{"formula": "hexagonal Sc1 Ta3 Zr2", "sg": "P-62m, No. 189", "xc": "DFT (PBEsol)", "resistivity times mean free path, ρλ (along c) [10⁻¹⁶ Ω m²]": 10.31}